Calculated properties

When polar orthorhombic (Pca21) Hf0.75Zr0.25O2 with Sr on 3.12% of the cation sites and compensating vacancies on 1.56% of the O sites (stress-free, one quasi-random Hf23Zr8SrO63 cell) is calculated with PBEsol (remark: not checked against measurements), the lattice parameter a is 5.247 Å, the b-axis lattice parameter is 5.031 Å and the lattice constant c is 5.073 Å. We ran PBEsol on TiO<sub>2</sub> in the rutile structure with Y on 2 of the Ti sites and 1 O site left vacant in 8 formula units (lowest arrangement found, (110) film clamped to the lattice of RuO2, space group Cm, the ideal rutile cell's axes a ≤ b) (remark: not checked against measurements; the rutile cell is partly reconstructed; for one orientation of the dopants) and found that its lattice parameter a is 4.685 Å, its unit cell parameter b is 4.898 Å, its lattice parameter c is 3.100 Å, its cell volume per formula unit is 34.66 Å^3 and its max. cell-angle deviation from 90° is 13.0 degrees.